When the (110) surface of zinc-blende BP (F-43m) (19.2 Å film) is calculated with DFT (PBE), the ionisation energy is 5.27 eV.